r²SCAN gives Mo2Rh5Pt5 (C2/m) a calculated E<sub>g</sub>^SOC of 0.00 eV. r²SCAN predicts that AgNi<sub>4</sub>Nb (F-43m) has a mean Bader charge on niobium atoms of 1.38 e, a mean Bader charge on nickel atoms of -0.29 e and a mean Bader charge on silver atoms of -0.23 e. r2SCAN+rVV10 predicts that AcRbSeS (R3m) has an electron band mass of 0.69 m₀. r²SCAN predicts that Rh<sub>2</sub>Ca<sub>2</sub>B (C2/c) has a mean Bader atomic volume of calcium of 14.2 Å^3, a mean Bader atomic volume of rhodium of 26.2 Å^3 and a mean Bader atomic volume of boron of 10.3 Å^3. r2SCAN shifted to the HSE06 gap predicts that Ca2AgCoN2 (Pmmm) has a calculated onset energy in excess of the band gap E<sub>g</sub> of 0.19 eV, a lowest photon energy with direct absorption coefficient α<sub>dir</sub> ≥ 10 μm⁻¹ of 1.39 eV, an α<sub>dir</sub>(589 nm) of 20 per μm and a maximum theoretical PV efficiency for a 0.5-micrometer-thick absorber (direct absorption only) of 28.3 %. r²SCAN predicts that Fe (Fd-3m) has a reflection dip wavelength λ<sub>dip</sub> of 430 nm and a reflectivity at the dip of 46 %. r2SCAN+rVV10 gives C<sub>3</sub>H<sub>4</sub>KN<sub>3</sub>OS<sub>3</sub> (P-1) a formation energy of -0.40 eV/atom. r²SCAN gives CsCu5S3 (Pmma) a calculated change in the smallest direct energy gap per unit volumetric strain of 0.05 eV and a bulk modulus B of 39.0 GPa. r2SCAN shifted to the HSE06 gap predicts that Cu<sub>4</sub>BaSe<sub>3</sub> (Cmcm) has a calculated onset energy in excess of the band gap E<sub>g</sub> of 0.51 eV, a lowest photon energy with direct absorption coefficient α<sub>dir</sub> ≥ 10 μm⁻¹ of 2.21 eV, an α<sub>dir</sub>(589 nm) of 8.3 per μm and a maximum theoretical PV efficiency for a 0.5-micrometer-thick absorber (direct absorption only) of 16.6 %. r2SCAN+rVV10 gives C8H16Cl2S2Se (C2/c) a formation energy of -0.20 eV/atom. r²SCAN predicts that RuMnTiGe (I-4m2) has a CIELAB lightness of 77, a CIELAB a* of 0.00, a color parameter b* of -1 and a CIELAB chroma C* of 1. r²SCAN predicts that Pt<sub>12</sub>Mn<sub>3</sub>Hf (P4/mmm) has a first-neighbor distance r(Mn–Pt) of 2.75 angstrom, a shortest Pt–Pt bond length of 2.76 angstrom and a first-neighbor distance r(Hf–Pt) of 2.79 angstrom. r²SCAN predicts that Ca<sub>16</sub>Si<sub>17</sub>N<sub>34</sub> (F-43m) has a ρ<sub>calc</sub> of 3.14 g/cm^3. r²SCAN predicts that Sr2RhZn2 (C2/m) has a plasma frequency ω<sub>p</sub> of 2.87 eV, a square root of the mean-square Fermi velocity of 4.23 ×10⁵ m/s, a figure of merit ρ<sub>0λ</sub> of 27.6 ×10⁻¹⁶ Ω m², a smallest principal plasma frequency of 2.19 eV, a maximum plasma energy ħω_p of 3.19 eV and a ρλ along the most favorable axis of 21.5 ×10⁻¹⁶ Ω m². r²SCAN predicts that PtTa<sub>5</sub> (C2/m) has an electronic density of states N(E<sub>F</sub>) with SO coupling of 0.60 per eV per atom and a cohesive energy per atom with spin-orbit coupling (SOC) of 7.42 eV/atom. r2SCAN+rVV10 gives In<sub>2</sub>Cd<sub>3</sub>F<sub>8</sub> (C2/m) an electron band mass of 0.61 m₀. r2SCAN+rVV10 gives C<sub>8</sub>H<sub>8</sub>ClN<sub>3</sub>S (P-1) a number of electrons in occupied 2p states per C atom of 2.7, an occupied C 2p band centre relative to the VBM of -5.30 eV, a number of electrons in occupied 1s states per H atom of 0.6, an occupied H 1s band centre relative to the VBM of -6.90 eV, a number of electrons in occupied 2p states per N atom of 3.6 and an occupied N 2p band centre relative to the VBM of -5.77 eV. r²SCAN gives Sn<sub>4</sub>NiY<sub>2</sub> (Amm2) a first-neighbor distance r(Ni–Sn) of 2.45 angstrom, a shortest Sn–Sn bond length of 2.90 angstrom and a first-neighbor distance r(Y–Sn) of 3.19 angstrom. r²SCAN gives MnCsIO<sub>6</sub> (P312) a formation energy of -1.24 eV/atom. r2SCAN+U+rVV10 predicts that VHgTlCl<sub>4</sub> (P2<sub>1</sub>/m) has an E<sub>VBM</sub> − E<sub>VBM</sub>(opposite spin) of 0.26 eV and a fully spin-polarised energy range at the bottom of the conduction band of 0.78 eV. r²SCAN gives aravaipaite (Pb<sub>3</sub>AlF<sub>9</sub>·H<sub>2</sub>O) (P-1) a first-neighbor distance r(O–H) of 0.98 angstrom, a first-neighbor distance r(H–F) of 1.66 angstrom, a first-neighbor distance r(Al–F) of 1.79 angstrom and a first-neighbor distance r(Pb–F) of 2.41 angstrom. r²SCAN predicts that Np<sub>3</sub>PbK<sub>4</sub>O<sub>12</sub> (Im-3m) has a first-neighbor distance r(Np–O) of 1.91 angstrom, a first-neighbor distance r(Pb–O) of 2.42 angstrom and a first-neighbor distance r(K–O) of 3.06 angstrom. r²SCAN predicts that Zr<sub>2</sub>BS (R-3m) has a bulk modulus B<sub>0</sub> of 144 GPa. r²SCAN gives Zn<sub>3</sub>AgRb<sub>4</sub>F<sub>12</sub> (Im-3m) a magnetic moment on the silver atom of 0.48 μB and a magnetic moment on the zinc atom of 0.03 μB.